Heusler Co$_2$FeGe was studied in GGA-PBE (remark: doubtful), where its electronic density of states near the Fermi level (within about 0.4 eV) equals 0.699 states/eV per atom and its spin polarization near the Fermi level equals -42.32 %.

TaGa3 in I4/mmm was studied in GGA-PBE, where its electronic density of states near the Fermi level (within about 0.4 eV) equals 0.260 states/eV per atom.

PtNiGe$_2$ in Pmn2$_1$ was studied in r²SCAN, where its electronic density of states near the Fermi level (within about 0.4 eV) equals 0.288 states/eV per atom.

Within vdW-DF, CrN in P63/mmc is found to have an electronic density of states near the Fermi level (within about 0.4 eV) of 0.598 states/eV per atom.